amorphous ZrO2 covered by Pd3Co; DFT (r2SCAN) (remark: a learned potential made the glass); vacuum WF of the gate electrode with the dielectric removed 4.799 eV; unrelaxed work of separation 1.303 J/m^2
Ge3N4(10-10)/rhombohedral MoS2(0001) interface; r2SCAN+rVV10 with HSE06 band edges; E_v(film) - E_v(substrate) -0.01 eV; E_c(film) - E_c(substrate) 2.41 eV
amorphous Mg0.7Ga0.3O1.15 deposited on 4H-SiC; DFT (r2SCAN) (remark: a learned potential made the glass); dielectric film density 3.673 g cm⁻³; optical dielectric constant of the insulator 3.050
BP(110)/AcCl3(11-20) interface; r2SCAN+rVV10 with HSE06 band edges; E_v(film) - E_v(substrate) 2.79 eV; E_c(film) - E_c(substrate) -1.53 eV
interface between Pt(001) and β-silicon nitride-structured Si3N4(0001); r2SCAN+rVV10 (remark: this method failed its lab check); interface separation energy 2.32 J/m^2; W_ad (capped at 2γ_metal) 2.32 J/m^2; contact angle (CA) 94 deg
film of tetragonal YSi2(001) on ScNiBi(100); r2SCAN+rVV10 (remark: this method failed a lab check: work of separation); work of separation per unit area 2.14 J/m^2
film of Sb(0001) on c-BN(110); r2SCAN+rVV10 (remark: this method failed a lab check: work of separation); work of separation per unit area 0.28 J/m^2
film of TiAl(101) on Gd3GaO6(110); r2SCAN+rVV10 (remark: this method failed a lab check: work of separation); work of separation per unit area 1.83 J/m^2
GaAs1−xPx (x = 0.1875)/MgS grown on Ge(110); HSE06 + SOC; E_v(first layer) - E_v(second layer) 2.620 eV; computed band gap of the first layer 1.440 eV; computed band gap of the second layer 4.534 eV
amorphous Al2O3 covered by largely disordered Sr, with 4.5 interfacial O atoms per nm²; DFT (r2SCAN) (remark: a learned potential made the glass; this method failed its lab check); effective metal work function 3.148 eV
film of Nb(110) on Lu2O3(110); r2SCAN+rVV10; shortest distance across the interface 2.05 angstrom; interface dipole Δ 2.87 eV
IrO2 on Si(110); DFT (r2SCAN); specific interface energy γ_i -6.11 J/m^2
Ge→B substitution at the TiGe2(010)/Ge(001) junction interface, 1.24×10¹⁴ cm⁻²; hybrid DFT (HSE06) (remark: another sort of site lies lower; an idealized interface; the same calculation in r2SCAN failed its lab check); electron Schottky barrier height 0.57 eV; p-type Schottky barrier height 0.18 eV
Pm-3m AuZn(100) on Pnna GeAsSe(001); r2SCAN+rVV10 with HSE06 band edges (remark: this method failed a lab check: a barrier's change between two metals on one substrate); Φ_Bn 0.75 eV; Φ_Bp 1.53 eV
Ti4P3/SiGe(001) interface; r2SCAN with HSE06 band edges (remark: this method failed its lab check); Φ_Bn 0.61 eV; Φ_Bp 0.43 eV
film of TiPtSn(100) on CaCl2(010); r2SCAN+rVV10; work of separation per unit area 0.61 J/m^2; shortest distance across the interface 2.43 angstrom; interface dipole Δ -0.13 eV
P63/mmc Nb2GaC(0001) on Fd-3m Ge(111); r2SCAN+rVV10 with HSE06 band edges (remark: this method failed a lab check: a barrier's change between two metals on one substrate); Φ_Bn 0.51 eV; Φ_Bp 0.16 eV
film of WN(0001) on ferroelectric orthorhombic ZrO2(210); r2SCAN+rVV10 (remark: this method failed a lab check: work of separation); work of separation per unit area 2.29 J/m^2
LaSi on Si(110), with segregated B; r2SCAN with HSE06 band edges (remark: this method failed its lab check); Φ_Bn 0.55 eV; Φ_Bp 0.56 eV
film of AgAlTe2(110) on cubic CdSe(110); r2SCAN+rVV10; work of separation per unit interface area 0.87 J/m^2; minimum film–substrate interatomic distance 2.42 angstrom; interface dipole Δ 0.00 eV
film of Ti2GaN(0001) on Cu2O(111); r2SCAN+rVV10 (remark: this method failed a lab check: work of separation); work of separation per unit area 5.43 J/m^2
film of hexagonal La(0001) on NiAl(110); r2SCAN+rVV10; work of separation per unit area 2.58 J/m^2; shortest distance across the interface 2.77 angstrom; contact potential difference (CPD) -1.52 eV
Pmn21 WTe2(001) on F-43m BP(110); r2SCAN+rVV10 (remark: this method failed a lab check: work of separation); work of separation per unit area 0.32 J/m^2
interface between Sr(111) and ThO2(111); r2SCAN+rVV10; equilibrium interface separation d_eq 2.47 angstrom